Computed values

Task: estimate the DFT-r2SCAN result for AlCoGaSc₄Zn [R3m] (superlattice with 1/1 periodicity).
Answer: average DOS within approximately ±0.4 eV of the Fermi level 0.442 states/eV per atom, spin polarisation in the vicinity of the Fermi level 7.40 % and maximum site-projected spin moment 1.581 Bohr magnetons

Q: What does rev-vdW-DF2 give for Zr6Ge2N [P-31m]?
A: The average DOS within approximately ±0.4 eV of the Fermi level is 0.871 states/eV per atom.

Q: What does DFT-PBEsol give for AlHfInTi [P4mm]?
A: The average DOS within approximately ±0.4 eV of the Fermi level is 0.768 states/eV per atom.

Task: estimate the DFT (LDA) result for Cu2SiGeAs2S2 [R3m] (1 + 1 superlattice).
Answer: average DOS within approximately ±0.4 eV of the Fermi level 0.083 states/eV per atom

Q: What does DFT (LDA) give for rock salt mercury selenide?
A: The average DOS within approximately ±0.4 eV of the Fermi level is 0.436 states/eV per atom.

Task: estimate the DFT (LDA) result for white tin (tin).
Answer: average DOS within approximately ±0.4 eV of the Fermi level 0.444 states/eV per atom

Q: What does DFT (LDA) give for AgCu₆In [P6̄m2] (remark: doubtful: the k-mesh, or the interpolation on it, may be too coarse)?
A: The average DOS within approximately ±0.4 eV of the Fermi level is 0.259 states/eV per atom.

Q: What does rSCAN give for AgCO₃ [R3̄c]?
A: The average DOS within approximately ±0.4 eV of the Fermi level is 0.486 states/eV per atom.